MoWN in No. 10 was studied in MACE-MPA-0 (machine-learned potential), where its ΔEf equals -0.17 eV per atom.

The (11-20) face of CdGeO3 (cadmium metagermanate) in No. 167 (10.6 Å slab) was studied in LDA (remark: doubtful: the cells may differ in a second way, such as a distortion that only some of them made, so their differences needn't come from the stated change), where its surface formation energy equals 1.06 J/m².